r²SCAN+rVV10 run on BaScAuS3 (space group P21/m), (010) surface, 9.8 Å film finished: E_vac − E_CBM = 3.81 eV
mTASK run on RhSbS(001) surface (space group P213, #198), 6.0 Å film finished: E_vac − E_CBM = 3.99 eV
N12-SX run on LiCNS(010) surface (space group Pnma, #62), 5.4 Å film (remark: doubtful: the cells may differ in a second way, such as a distortion that only some of them made, so their differences needn't come from the stated change) finished: E_vac − E_CBM = 2.09 eV
HISS run on GaB4As5 (space group Imm2), (100) surface, 5.2 Å film finished: E_vac − E_CBM = 5.44 eV